When oxygen vacancy in low-density amorphous InGaZnO<sub>4</sub> (5.24 g/cm³) (sample #3, 168 atoms) is calculated with DD-PBE0 (remark: a learned potential made the glass; not checked against measurements; corrected for the glass's own relaxation), the long-range migration barrier from the deepest site (charge +2) is 1.86 eV.